At the HSE06 level, the Cs2TlCl5(100) surface (space group I4mm) (slab thickness = 19.3 Å) shows a computed VBM–CBM gap of 3.57 eV. At the PET-OMat-S (machine-learned potential) level, Pd2Ni3PtSi4 (space group Amm2) shows a modulus of rigidity (Hill average) of 51.37 GPa, an E_VRH of 141.0 GPa, a highest phonon frequency at q = 0 for the cell used in the calculation of 412.1 cm^-1, a mixing enthalpy with respect to P4/mbm PdNi2Si2 and P4/mbm PdPt2Si2 of 20.24 meV atom⁻¹, a VRH Poisson's ratio of 0.372 and a vL (polycrystal) of 5.303 km/s. At the r2SCAN level, a neutral P vacancy (V_P) in LiSrP (space group P63/mmc) (24-site supercell) shows a total magnetization of the cell of 1 μ_B and a maximum atom-resolved spin moment of 0.045 μ_B. According to HSE06, the Sc5MnCu4(110) surface (space group P4/mmm) (slab thickness = 9.0 Å) has a vacuum work function of 3.65 eV. According to PET-OMAD-S (machine-learned potential), the (100) surface of HfO2 (space group C2/m) (10.3 Å film) has a surface energy per unit area of 1.11 J/m^2. At the r2SCAN level, vanadium on the Ti site in Zr2TiSi2 (space group P4/mbm) (1 out of 6) shows a density of states within about 0.4 eV of the Fermi energy of 0.780 states/eV per atom. At the r2SCAN+SOC level, Ga on the Zn site (Ga_Zn) (site 1 of 3) in CdHg2Zn3S6 (space group P3m1) (1 out of 12) shows a substitution energy of 1.14 eV. At the r2SCAN level, a neutral Pb vacancy (site 2 of 3) in MgPb3Se2Te2 (space group R3m) (32-atom cell, from the pure elements) shows a formation energy of 2.15 eV. According to HISS, a (10-10) surface slab of FePt2 (roughly 13 Å in thickness, outermost Fe sites occupied by Mn) has a total magnetic moment per atom of 1.51 μB per atom. At the r2SCAN level, La2AsSe (space group I41/amd) shows a cell parameter a of 6.147 angstrom and a lattice parameter c of 12.33 angstrom. According to r2SCAN, the (010) surface of Al2Cu (space group P21/m) (8.4 Å film) has a vacuum work function of 4.31 eV. At the HSE06 level, Y10Ga3Sb3 (space group P-62m) shows a density of states within about 0.4 eV of the Fermi energy of 0.456 states/eV per atom. At the r2SCAN level, the Ru2Ir2CuAl3(11-20) surface (space group R-3m) (slab thickness = 10.5 Å) shows an average nearest-neighbor distance ⟨dNN⟩ of 2.540 angstrom, a film thickness (nucleus to nucleus) of 8.506 angstrom and a min. internuclear distance of 2.517 angstrom. According to PBEsol, neutral antisite Ni on the Ir sublattice (Ni_Ir) (next to 10 Ir and 2 Ni) in Ir3Ni (space group Pmmm) (32-site supercell) has a density of states within about 0.4 eV of the Fermi energy of 1.216 states/eV per atom. According to r2SCAN, Pt4SnGe3Se4 (space group P1) has an E_f of -0.61 eV per atom. According to MACE-MPA-0 (machine-learned potential), LiRuO3 (space group Pnma) has a lowest Γ-point phonon frequency excluding acoustic modes (imaginary reported as negative) of 68.55 cm^-1. According to LDA, As substituting for S in CsAcS2 (space group R-3m) (1 in 14) has a total magnetization of the cell of 0.999 μ_B and a maximum atom-resolved spin moment of 0.302 μ_B. At the HSE06 level, SnSi6 (space group C2/m) shows a computed largest energy gap near the Fermi level of 0.642 eV and a computed ε(lowest unoccupied) − ε(highest occupied) of 0.642 eV. At the HSE12s level, the (10-10) surface of Ca3Pd2In3Ge (space group P-62m) (6.6 Å film) (remark: doubtful: it includes the strain energy of another functional's geometry) shows a surface energy per unit area of 0.84 J/m^2. According to PBEsol, Li2UN2 (space group P-3m1) has a total magnetic moment per atom of 0.34 μB per atom. At the r2SCAN level, Ba3Zn2Ge4 (space group C2/m) shows a min. internuclear distance of 2.480 angstrom. According to r2SCAN, Ta on the Nb site (Ta_Nb) in NbPt5Pd2 (space group I4/mmm) (1 out of 5) has a cell parameter a of 3.971 angstrom, a lattice parameter c of 15.64 angstrom, an avg. dopant–NN distance (12 neighbors) of 2.766 angstrom and a volumetric strain based on volume per atom of -0.010 %. According to HSE06, neutral antisite Fe on the Ni sublattice (Fe_Ni) (site 5 of 5) in Fe3PtNi8 (space group P2/m) (24-site supercell) has a density of states within about 0.4 eV of the Fermi energy of 0.207 states/eV per atom, a spin polarization P close to the Fermi level of -9.33 %, a total magnetization of the cell of 35.81 μ_B and a maximum atom-resolved spin moment of 3.500 μ_B. According to HSE06, In3SbTe2 (IST) (space group P-3m1) has a density of states within about 0.4 eV of the Fermi energy of 0.278 states/eV per atom. At the LDA level, Ti3Mo2Ni (space group P4/mmm) shows a density of states within about 0.4 eV of the Fermi energy of 1.103 states/eV per atom. At the PBEsol level, Cl on the N site (Cl_N) (6-fold site) in Ca3Ta3WN8 (space group R-3m) (1 out of 16) shows a substitution energy of 3.39 eV. At the r2SCAN level, Mg4Cd6Se3STe6 (space group C2) shows an E_f of -0.83 eV per atom. At the r2SCAN+D3(BJ) level, a neutral S interstitial in Mg2Zn3S5 (space group Imm2) (30-atom cell) shows a computed largest energy gap near the Fermi level of 2.828 eV and a computed ε(lowest unoccupied) − ε(highest occupied) of 2.828 eV. At the HSE12 level, the Mg2Pd4Sn3(110) surface (space group C2/m) (slab thickness = 7.8 Å) shows a computed VBM–CBM gap of 0.00 eV. At the HSE06 level, the CaRuBN(100) surface (space group P4/nmm) (slab thickness = 7.1 Å) (remark: doubtful: it includes the strain energy of another functional's geometry) shows a surface energy per unit area of 1.70 J/m^2. According to EAM (force field), Pt2Ag3 (space group R-3m) has a V/N of 15.6 A^3/atom. At the PBEsol level, FePb (space group P6/mmm) shows a computed VBM–CBM gap of 0.00 eV.